Simulation summary

Calculations on Zr4CuAg intermetallic in No. 123 (at the lattice parameters of Zr4AuAg) with LDA yield a calculated VBM–CBM gap of 0.00 eV.

Experimentally, Sb2Te3 (R-3m) has a band gap of 0.3 eV (300 K). Calculations on Sb2Te3 in P-3m1 with LDA yield a calculated VBM–CBM gap of 0.27 eV.